Formula & Symmetry & System & Method & Remark & Result \\
\hline
KCaYF6 & P-6 & - & HSE06 & - & speed of sound (shear waves, polycrystal) 3.076 km s⁻¹; Debye temperature Θ$_{D}$ from the average sound velocity 430.3 K \\
VSn$_{3}$S$_{7}$Te & P3m1, trigonal & constrained to the Sn$_{3}$ZrS$_{7}$Te lattice & rVV10 & without LO-TO splitting & highest-frequency Γ mode without LO–TO splitting 324 1/cm \\
Ti3GaC & Cmcm & - & r2SCAN & - & length of lattice vector a 3.133 Å; b-axis length 10.67 Å; c-axis length 8.402 Å; ρ 5.328 g cm⁻³; ⟨d$_{NN}$⟩ 2.231 Å; minimum first-shell distance around Ti 2.105 Å \\
Sn$_{2}$AsPS$_{6}$ & R3, rhombohedral & - & optB88-vdW & - & atomic volume 25.6 Å³ per atom \\
Cd$_{5}$S$_{2}$Se$_{3}$ & R3m, rhombohedral & -0.5% isotropic strain within the (0001) plane & Stillinger-Weber (force field) & without LO-TO splitting & highest-frequency Γ mode without LO–TO splitting 369 1/cm \\
SrMgAu2 & P4/mmm & - & PBEsol & - & in-plane ρ$_{0}$ × λ (⊥ c) 11.11 10⁻¹⁶ Ω m²; product of resistivity and electron mean free path along the c direction 10.82 10⁻¹⁶ Ω m²; ν$_{H}$ 0.324; longitudinal sound velocity v$_{l}$ (polycrystalline) 3.132 km s⁻¹; speed of sound (shear waves, polycrystal) 1.597 km s⁻¹; Debye temperature Θ$_{D}$ from the average sound velocity 190.4 K \\
B3 MgSe & - & -1.6% isotropic strain within the (001) plane & r2SCAN & - & E$_{strain}$ 2.180 meV/atom; mean in-plane stress (negative in compression) -0.821 GPa \\
Ba$_{2}$SbAsO$_{7}$ & Imma, orthorhombic & - & r2SCAN & doubtful: the cell and its end members may not have kept one structure & mixing energy relative to Ba$_{2}$Sb$_{2}$O$_{7}$ and Ba$_{2}$As$_{2}$O$_{7}$ in the Imma structure -30.19 meV/atom \\